| Crystal | Space group | System | Functional | Electron affinity χ [eV] | expt. |
|---|---|---|---|---|---|
| perovskite barium zirconium sulfide | Pnma, no. 62 | (100) surface plane, t$_{film}$ = 10.6 Å | GGA-PBEsol | 4.88 | - |
| TiZrN$_2$O | Cc, no. 9 | (010) surface plane, t$_{film}$ = 10.8 Å | GGA-PBEsol | 4.34 | - |
| chalcopyrite magnesium silicon nitride | - | (110) surface plane, t$_{film}$ = 8.1 Å | HSE06@PBE | 2.41 | - |
| Al$_2$GeSiO$_7$ | Cm, no. 8 | (010) surface plane, t$_{film}$ = 11.8 Å | PBE0@PBE | 3.23 | - |
| CsCl-type cesium auride | Pm$\bar{3}$m, no. 221 | (110) surface plane, t$_{film}$ = 15.5 Å | r2SCAN+D4 | 2.28 | CsAu (Pm-3m): electron affinity 1.4 eV |
| GaAl4P4As | Cm | (010) surface, 3.9 Å film | LDA | 3.99 | - |
| 6H-ZnS | P63mc | (10-10) surface, 10.9 Å film | LDA | 4.26 | ZnS (zincblende, F-43m): electron affinity 3.9 eV |
| GeCrTe$_3$ | R$\bar{3}$, no. 148 | 2D sheet, 1L nanosheet | LDA+U | 4.71 | - |
| SnPS$_3$ | R$\bar{3}$, no. 148 | 2D sheet, 1L nanosheet | LDA | 4.19 | - |
| ZrV2O6H2 | P-3m1 | sheet, 2 layers | PBE+D3(BJ) | 5.16 | - |
| rock-salt cesium chloride | Fm$\bar{3}$m, no. 225 | (001) surface plane, t$_{film}$ = 13.8 Å | PBE+D3(BJ) | 0.96 | - |
| Mg$_3$SSe$_2$ | P3m1, no. 156 | (11$\bar{2}$0) surface plane, t$_{film}$ = 6.2 Å | PBE0@PBE | 2.60 | - |
| Bi$_4$Sb$_2$Se$_9$ | - | 2D sheet | GGA-PBE | 4.91 | - |
| ordered Sn$_{0.5}$Si$_{0.5}$O$_2$ | Pc, no. 7 | (010) surface plane, t$_{film}$ = 10.7 Å | HSE06@PBE | 4.80 | - |
| gallium phosphide (GaP) | - | (110) surface plane, t$_{film}$ = 11.6 Å | PBE+D3(BJ) | 4.10 | electron affinity 3.45 eV (single crystal, (110) face, cleaved surface, approximate preliminary value, photoemission) |
| rucklidgeite (Bi$_2$PbTe$_4$) | - | 2D sheet, 2-layer stack | HSE | 4.30 | - |